In1 P3 Sr3(001) in Pnma, top layer Sr, then Sr and P, from the bulk band edges by r²SCAN+rVV10 => electron affinity 1.34 eV